Computed values

Task: estimate the PBEsol on r2SCAN+rVV10 geometries result for Ruddlesden-Popper Sr5Ti4O13 with 2 Sn for Ti in 2 formula units (lowest arrangement found, stress-free, space group Aea2, the ideal Ruddlesden-Popper cell's axes a ≤ b) (remark: not checked against measurements; its symmetry isn't settled).
Answer: mean Born effective charge of Sn along a 4.20 e, mean Born effective charge of Sn along b 4.20 e, mean Born effective charge of Sn along c 5.26 e, mean Born effective charge of O along a -2.90 e, mean Born effective charge of O along b -2.90 e and mean Born effective charge of O along c -2.78 e